{"formula": "triclinic Zr3Se2S4", "sg": "P-1, No. 2", "case": "biaxial ε_∥ = +1%, (001) plane", "xc": "optB88-vdW", "remark": "doubtful", "m_e* [mₑ]": 0.64}